Calculated properties

With r²SCAN+U, we obtain for rhombohedral Na2Ni3Cl8 in R-3m (remark: the magnetic order is undecided) a magnetization M of 0.0 μB per atom.
Calculations on tetragonal Mg2Pd6Pt in P4_2/mnm with r²SCAN (remark: the magnetic order is undecided) yield a magnetization M of 0.1 μB per atom.
Calculations on trigonal Tl2O in P-3m1 with r²SCAN+rVV10 yield a magnetization M of 0.0 μB per atom.
Calculations on hexagonal ZrOS in P-62m with r²SCAN yield a magnetization M of 0.0 μB per atom.
Calculations on Ba4ZrN4 in P-1 with r²SCAN yield a magnetization M of 0.0 μB per atom.
Calculations on triclinic C4P2F12 in P-1 with r²SCAN+rVV10 yield a magnetization M of 0.0 μB per atom.
With r²SCAN, we obtain for tetragonal Mn4Ir2Pd4Si in I4mm a magnetization M of 0.0 μB per atom.
With r²SCAN, we obtain for rhombohedral CoPdCu3Zn3 in R3m a magnetization M of 0.0 μB per atom.